According to DFT-r2SCAN, Li3 N4 Ni4 Sr3 (space group Immm, orthorhombic) has a volume per atom of 17 A^3/atom.
According to DFT-HSE06, Cd2 S1 Te3 Zn2 (space group C2, monoclinic) has a calculated E_gap of 1.8 eV.
At the Boltzmann equation in the hybrid HSE06 level, Ge2 Li1 N3 (space group Cmc21, orthorhombic) (temperature: 300) shows a direction-averaged lattice thermal conductivity κ_lat at 300 K from the HSE06 phonon BTE of 48.14 W m-1 K-1, a lattice contribution to the thermal conductivity at 300 K, minimized over direction (Boltzmann equation, HSE06 hybrid functional) of 37.63 W m-1 K-1, a ratio of maximum to minimum directional lattice thermal conductivity at 300 K from the Boltzmann transport equation with HSE06 of 1.51, an average phonon linewidth as a percentage of frequency at 300 K from a BTE calculation at the HSE06 level of 0.45 % and a relative weight of the Wigner coherence term in κ_lat at 300 K (BTE with the HSE06 hybrid functional) of 0.41 %.
At the DFT-r2SCAN level, Gd6RuBi2 (space group P-62m) shows a net spin moment of 5.3 μ_B/atom.